DFT results

1. monoclinic AgSc₂O₂(PO₄) [P2/m, no. 10]: r2SCAN+rVV10 net magnetization 0.00 μB per atom
2. orthorhombic MgReN₃ [Cmme, no. 67]: HSE calculated band gap Eg 1.25 eV